At the r2SCAN+rVV10 on r2SCAN geometries level, an additional potassium atom in an amorphous SiOCN matrix containing 11% hydrogen (charge +1, Fermi level at mid-gap, mean over cells' lowest sites) (remark: not checked against measurements; the glass is a bond-switching model) shows a solution energy relative to bulk K of -1.95 eV and a solution energy referenced to the isolated K atom of -2.87 eV.
At the PBEsol ΔSCF on r2SCAN+rVV10 geometries level, a surface Ru atom (bonded to 2 H and 9 Ru, and to O of the adsorbate; level with the adsorbate-free surface's top heavy atom; one of 3 alike) beside reacted O2 (turned into HO2 (with H from the slab, on Ru)) on Ru(0001), with a full layer of H in fcc hollows (coverage 0.99 per nm²) (remark: other products may be lower) shows a Ru 3d5/2 binding energy (referenced to the Fermi level, calibrated to one measured line) of 279.99 eV and a Ru 3d5/2 relative binding energy (substrate line set to zero) of 0.00 eV.
At the CCSD(T)//PBE0-D3(BJ) level, the gas-phase reaction GeH3(NEt2) → GeH2 + HNEt2 (remark: not checked against measurements) shows a ΔH(298 K) of reaction of 143.6 kJ/mol.
At the B2GP-PLYP-D3(BJ)//ωB97X-D3(BJ) level, the gas-phase DEA channel GeH(OH)2 + e⁻ → GeH(OH)⁻ + OH (remark: not checked against measurements) shows a thermochemical threshold E_th(0 K) of 2.25 eV.
According to HSE06-D3(BJ)//r2SCAN+rVV10 with a ωB97M-V cluster correction, the reaction SiCl4(g) → SiCl3* + Cl* (dissociative adsorption) at the two atoms of one dimer (bare Si and bare Si) on hydrogen-passivated (2×1) reconstruction of the silicon (001) surface, outside the reaction site (2.36 nm² cell) (remark: not checked against measurements) has an E_ads before reaction (negative = bound) of -0.51 eV and an energy of the product relative to the separated reactants of -2.76 eV.
At the r2SCAN+rVV10 level, wurtzite AlN with 6.25% Be on the cation sublattice compensated by V_N on 2.08% of N sites (stress-free, one quasi-random Al45Be3N47 cell) shows a mean Born effective charge of aluminum at right angles to the c axis of 2.51 e, a Z*_33(Al), mean, with axis 3 along c of 2.67 e, a mean Born effective charge of beryllium at right angles to the c axis of 1.68 e, a Z*_33(Be), mean, with axis 3 along c of 1.85 e, a mean Born effective charge of nitrogen at right angles to the c axis of -2.51 e and a Z*_33(N), mean, with axis 3 along c of -2.67 e.
At the DFT-r2SCAN level, the fcc Cu(111) / 4 atomic planes of fcc Ir(111) / fcc Cu(111) junction (listed from the bottom up, matched at 13:12:13 surface cells, strained by up to 2.1%, each crystal's close-packed rows turned from the last one's by 16° then 16°, the two leads aligned) (remark: an idealized interface) shows an interlayer distance between the lower Cu and Ir of 2.15 Å and a shortest distance from atoms of the lower Cu slab to atoms of the Ir layer of 2.56 Å.
According to DFT-r2SCAN, an In atom (bonded to 6 O; 3.94 Å from the defect) at interstitial H (charge -1; as H on metal; nearest metals Ga at 1.6 Å, In at 2.1 Å, Ga at 2.9 Å, Ga at 3.3 Å and Ga at 3.7 Å) in amorphous oxide with a metal composition of In:Ga:Zn = 2:1:1 (remark: such values missed their lab check, which had only other elements; a learned potential made the glass; usually not the lowest form at this charge; includes a lasting rearrangement of the glass) has a ¹¹⁵In quadrupole coupling C_Q (eQV_zz/h) of -295 MHz and a quadrupolar asymmetry of 0.28.
At the r2SCAN+rVV10 level, Li/Ti co-substituted wurtzite GaN with cation-site fractions of 12.5% Li and 25% Ti (stress-free, one quasi-random Ga30Ti12Li6N48 cell, single domain) (remark: not checked against measurements; functionals disagree widely) shows a 33 component of the piezoelectric stress tensor e of 1.38 C/m².
According to HISS, hydrogen interstitial defect in a-In-W-O, In/W = 14/1 (156-atom sample no. 1, Fermi level at the conduction band minimum, against ½H2) (remark: a learned potential made the glass; the activation energy is too high, to judge by measurements) has a ΔE_f(min) + ΔE_m(long-range) for charge state +1 of 0.22 eV.
According to RPBE-D3(0) on r2SCAN+rVV10 geometries, one Se atom on free-standing monolayer h-BN with a single B vacancy (remark: r2SCAN+rVV10 missed the one such barrier measured; partly strain, at r2SCAN+rVV10's lattice constant) has a transition-state energy for permeation relative to the free atom of -2.01 eV and an energy relative to an adatom on the pristine sheet (at the transition state for passing through) of -1.60 eV.
At the DFT-r2SCAN level, wurtzite AlN with compensating vacancies on 2.08% of the cation sites and compensating vacancies on 2.08% of the N sites (stress-free, Al47N47 cell, uniform polarization reversal through the layered hexagonal structure) shows a spontaneous polarization P_s (half the switched charge along c) of 126.5 μC/cm2.